DFT results

At the scalar-relativistic ωB97M-V level, an isolated Re⁰–Bi⁰ atom pair (lowest state identified, spin-unrestricted SCF) (remark: unlike r2SCAN's) shows a net number of unpaired electrons at 0.45 Å of 2, a net number of unpaired electrons at 0.5 Å of 0.00 and a net number of unpaired electrons at 1.8 Å of 2.
According to rev-vdW-DF2, an ordered monolayer of the alcohol C8H18O (R-OH → RO* + H*, R = octyl, H* on a surface anion) on clean anatase TiO2(101) surface (packing density 3.45 molecules/nm², 2 per supercell) (remark: not checked against measurements; protons moved, so the layer isn't quite the equation's product) has an energy change per molecule on reaction of the gas with the uncoated surface (negative if energy is released) of -1.46 eV and a monolayer formation energy per unit area from the uncoated surface and the gas (negative if favourable) of -5.0 eV/nm².